| formula | space group | theory | result |
|---|---|---|---|
| Gd3CBr5 | P-1, No. 2 | r2SCAN+rVV10 | principal component of the electric field gradient at the carbon site -1.98 ×10²¹ V/m²; asymmetry parameter η of the C EFG tensor 0.05 |
| Ti3O5(SeO3) | P1 | r²SCAN | C45 -9.9 GPa; C46 2.6 GPa; C56 -7.4 GPa |
| ordered Ag7Sn0.5Ge0.5 | Amm2, No. 38 | r²SCAN | calculated energy band gap 0.00 eV |
| CaPd3Zn2 | P6/mmm | r²SCAN | bulk modulus 110 GPa |
| C11H12AgBrN2 | P-1, No. 2 | r2SCAN+rVV10 | bulk modulus divided by modulus of rigidity 2.19; vl 3.18 km/s; shear wave velocity 1.70 km/s; average sound speed v_avg 1.89 km/s; Debye temperature 261 K; minimal lattice thermal conductivity (k_min) 0.79 W m-1 K-1 |
| La5Ni2Ag | I4/mcm, No. 140 | r²SCAN | C11 48.9 GPa; C12 48.6 GPa; C13 36.2 GPa; C33 51.7 GPa; C44 7.6 GPa; C66 4.0 GPa |
| Cs3Dy2TmSe6 | C2/m, No. 12 | r2SCAN+rVV10 | electron mass parallel to the b-axis 0.42 m₀; electron effective mass along a 0.42 m₀; me* (⊥ ab) 0.55 m₀ |
| BaGe3Se4 | Pm, No. 6 | r2SCAN+rVV10 | bulk modulus 33 GPa |